Compound & Symmetry & Case & Method & Remark & Result \\
\hline
tetragonal Au2SbSr2 & P4/mbm & - & HSE06 & - & density of states within about 0.4 eV of the Fermi energy 0.331 states/eV per atom \\
trigonal GeSiSn2Te6 & P31m & - & rMS-RPBEl & - & density of states within about 0.4 eV of the Fermi energy 0.338 states/eV per atom \\
rhombohedral InO3Sb & R3m & (11-20) slab, 11.9 Å thick film & PBEsol & doubtful: the cells may differ in a second way, such as a distortion that only some of them made, so their differences needn't come from the stated change & ionization energy 6.72 eV \\
orthorhombic GaIn5P5Sb & Pmm2 & - & DD-PBE0 & - & calculated widest gap in the density of states around E_F 0.511 eV; calculated electronic gap between occupied and empty levels 0.511 eV \\
monoclinic BiLa6Se5 & C2/m & Cl at the Se position (Cl_Se) (site 1 of 3), substituted fraction x = 1/15 & r²SCAN & - & ΔE_sub 0.91 eV \\
rhombohedral KLiSbTl & R3m & (11-20) slab, 9.4 Å thick film & HSE06 & - & calculated minimum vertical band gap 1.037 eV \\
rhombohedral Cd3S2Se3Zn2 & R3m & - & PBEsol+D3(BJ) & doubtful: it includes the strain energy of another functional's geometry & ΔH_f -0.54 eV atom⁻¹ \\
tetragonal GeIn2STe2 & I4mm & O at the S position (O_S), substituted fraction x = 1/5 & PBEsol & - & density of states within about 0.4 eV of the Fermi energy 0.331 states/eV per atom \\
orthorhombic Ni4Si4TiZr2 & Imm2 & - & PET-OMat-S (machine-learned potential) & - & ΔH_f -0.85 eV atom⁻¹ \\
monoclinic SSeSn & C2/c & 2D sheet, thickness of 3 layers & r2SCAN+D3(BJ) & - & ionization energy 6.58 eV \\
YZnNiGe2 & I-4m2 & Zr substituting for Y, 1 in 5 & PBEsol & - & ΔE_sub 1.06 eV \\
tetragonal NbPt2Ru & P4/mmm & Cu at the Pt position (Cu_Pt), 6.25% Cu substitution & PBEsol & - & density of states within about 0.4 eV of the Fermi energy 0.547 states/eV per atom \\
tetragonal AsCaK & P4/nmm & (100) slab, 7.6 Å thick film & TASK & - & calculated minimum vertical band gap 2.580 eV \\
orthorhombic AlCu5Pt6 & Cmmm & - & r²SCAN & - & calculated band gap E_g 0.00 eV \\
rhombohedral Ge3O12SiZn4 & R3 & - & HSE06 & - & ΔH_f -1.71 eV atom⁻¹ \\
rhombohedral magnesium iodide & R-3m & 2D sheet, thickness of 3 layers & LDA & - & calculated minimum vertical band gap 3.643 eV \\